Simulation summary

With BEEF-vdW, we obtain for a neutral Sb interstitial in LaNiSb2 (P4/nmm) (32-atom cell, from the pure elements) (remark: doubtful: it includes the strain energy of another functional's geometry) a ΔEf of 2.3 eV.